Calculated properties

Q: What does HSE06 give for an O vacancy with added NH near the interface of nitrided SiO2 on the polar faces of 4H-SiC (0.9 Å into nitrided a-SiO2 from interface 1 (Si-face 4H-SiC(0001)/SiO2)) (remark: one site in one model; shallow levels aren't counted; the passivant doesn't stay bonded at the defect; includes a wider rearrangement of the stack; its rebonding leaves an atom further out short of a bond)?
A: The equilibrium charge state for EF = E_VBM of 4H-SiC is 2 e and the stable charge q for a Fermi energy at the 4H-SiC conduction-band edge is 0.00 e.

Q: What does TASK give for interstitial hydrogen near the 4H-SiC(0001)/Al2O3 interface (interface 2, 4H-SiC(000-1) (C face) against a-Al2O3, site 4.6 Å into the Al2O3, nearest neighbours 1 O for charge +1 and 1 O for charge -1) (remark: one site in one model; shallow levels aren't counted; includes a wider rearrangement of the stack; involves a charge that breaks a bond of the interface's own; the H stays a proton, with its electrons on the stack's own atoms; its depth differs with its charge)?
A: The equilibrium charge state for EF = E_VBM of 4H-SiC is 1 e and the stable charge q for a Fermi energy at the 4H-SiC conduction-band edge is -1 e.